| formula | space group | case | theory | remark | result |
|---|---|---|---|---|---|
| W2GeSi3 | No. 109 | under uniaxial strain of -1% in the [001] direction | PBEsol | doubtful | average DOS within approximately ±0.4 eV of the Fermi level 0.142 states/eV per atom |
| Mg2AgCd | No. 225 | - | PBE+D4 | - | average DOS within approximately ±0.2 eV of the Fermi level 0.274 states/eV per atom; average electron speed at the Fermi level 12.63 10⁵ m/s |
| PbNi2O3 | No. 65 | - | TPSS | - | theoretical bandgap 0.00 eV |
| RhPtO4 | No. 65 | under uniaxial strain of +0.75% in the [010] direction | PBEsol | - | energy relative to the unstrained structure 0.560 meV/atom; uniaxial stress σ (positive in tension) 2.687 GPa |